{"compound": "LiMgPd", "space_group": "Cmmm, #65", "method": "r²SCAN", "crystallographic density Dx [g/cm3]": 4.81, "energy relative to competing phases [meV per atom]": 9, "cohesive energy (E_coh) [eV atom⁻¹]": 2.94, "electronic DOS g(EF) [per eV per atom]": 0.30}